Calculated properties

Task: estimate the DFT (r2SCAN) result for As1 Li1 Se2 [Cc, No. 9].
Answer: q_Bader(Se) -0.72 e

Q: What does DFT (r2SCAN) give for Li5Hg2As3Se12 [P-4]?
A: The q_Bader(Se) is -0.61 e.